Calculated properties

Calculations on a vacant aluminum site adjacent to a zinc atom occupying an aluminum lattice site in aluminum nitride AlN (charge 0, spin 1, about Cs symmetry, nucleus: Al with 4 N at 1.87 to 1.88 Å, 5.11 Å from the atom with the most spin, mean of 2 alike) with r2SCAN on HSE06 geometries (remark: the ground state is unsure; may be spin-contaminated) yield a ²⁷Al C_Q of 2.77 MHz and an atomic spin population (Voronoi partitioning) of -0.001 electrons.

With ωB97M-V/C-PCM//B3LYP-D4, we obtain for the aqueous cleavage of the B-N bond of B(NH2)(OH)-NHB(NH2)2 (a cluster model of boron nitride) by HF with H3O⁺ (3 further explicit waters, etchant at 1 mol/L, its parts already together, associative path) (remark: this method missed its lab check; the change with temperature is unreliable; probably overstates the barrier, as another protonated group would leave first; rough, as its top isn't a saddle) a log10 k (Eyring, per bond, k in s⁻¹, 80 °C, 1 M preassociated etchant) of 3.2.

Calculations on a single Y adatom on Cu(100) with PBEsol (remark: the same calculation in r2SCAN+rVV10 missed its lab check on barriers) yield an activation energy for adatom hopping along the easiest direction of 0.298 eV.

With HSE06 on r2SCAN geometries, we obtain for an O atom (bonded to 3 Ga; 2.84 Å from the defect) (the higher in coupling of 2 such) at an O vacancy with two H 3.9 and 4.1 Å away (charge 0; as two H on metals; the missing O was bonded to 3 Ga; the metals nearest to the vacant site are Ga at 2.1 Å, Ga at 2.1 Å, Ga at 2.8 Å, Ga at 2.9 Å and Ga at 2.9 Å) in amorphous In-Ga oxide (In:Ga = 1:5) (remark: such values missed their lab check; a learned potential made the glass; includes a lasting rearrangement of the glass) a ¹⁷O quadrupole coupling C_Q (eQV_zz/h) of 5.06 MHz.

Calculations on an interstitial palladium atom in rhombohedral Sb2Te3 with r2SCAN+rVV10 with HSE06 band edges (remark: a lower state may be missing; a further charge may be stable; this method missed its lab check) yield an only stable charge state of 0.00 e.

Calculations on a selenium atom occupying an oxygen lattice site in tetragonal perovskite PbTiO3 (Wyckoff 1b site, 1-fold coordinated by Ti, mean neighbour distance 1.76 Å) with r2SCAN yield a number of unpaired electrons in the +6 charge state of 0.0, a number of unpaired electrons in the +1 charge state of 1, a number of unpaired electrons in the 0 charge state of 0.0 and a Se site-projected magnetic moment inside the PAW augmentation sphere, defect charge +1 of 0.31 μ_B.

Calculations on an O atom (in C11H10Co2O5; bonded to C; O-C 1.18 Å) of the adsorbed product of the step CCTBA → CO* + C11H10Co2O5* (CCTBA dissociates at its Co-C bond) on pristine cobalt (0001) substrate (1.19 nm⁻² coverage) with RPBE ΔSCF on r2SCAN+rVV10 geometries (remark: its lab check passed, but had no case like this; the product may have lower forms) yield an E_B(O 1s) (E_F = 0, calibrated to one experimental line) of 531.17 eV.

With PBEsol, we obtain for KNbO3 perovskite ((110) film, biaxial in-plane strain of -2%, Amm2 symmetry, pseudocubic axes a ≤ b, single ferroelectric domain at 0 K, constant strain) (remark: the same calculation in r2SCAN+rVV10 missed its lab check; the cell is polar, so this may be a frozen ferroelectric's response) a lowest principal static dielectric constant of 28.7, a middle eigenvalue of the static dielectric tensor of 35.8 and a static dielectric constant κ along the highest-permittivity principal axis of 175.

With binary-encounter-Bethe (BEB) theory on G0W0 levels//ωB97X-D3(BJ), we obtain for gaseous AlMeBr2 (name: dibromo(methyl)aluminium) (remark: not checked against measurements) a position of the maximum in the electron ionisation cross-section of 62 eV.

Calculations on a gold atom occupying a gallium lattice site in luzonite Ga0.75Al0.25As (alloy with ordered site occupancies) with r2SCAN (remark: this charge state isn't settled) yield a nearest-neighbour Au–As distance, charge state 0 of 2.51 Å and an Au dopant offset from the lattice site at q = 0 of 0.01 Å.

Calculations on Ge diffusion along the coincidence interface of Cu(111) with N-terminated TiN(111) (matched at 4:3 surface cells, rotated by 30°, TiN strained by -2.4% and -2.4%) with RPBE (remark: the same calculation in r2SCAN missed its lab check; an idealized interface) yield an E_seg relative to the most stable bulk Cu site (negative = bound) of 0.00 eV.

Calculations on the reaction Cu(hfac)2* + H* → Cu(hfac)* + Hhfac* on Al/Cu-terminated θ-CuAl2(101) (Hhfac: hexafluoroacetylacetone (enol), hfac: hexafluoroacetylacetonate) with optB88-vdW//rev-vdW-DF2 (remark: the same calculation in rev-vdW-DF2 missed its lab check; a bond is so stretched that an adsorbate may be little more than its pieces; the barrier may be far too high, as the path may not begin at the reactant's lowest pose; only an estimate, as no saddle converged) yield an activation energy relative to the separately adsorbed reactants of 1.42 eV.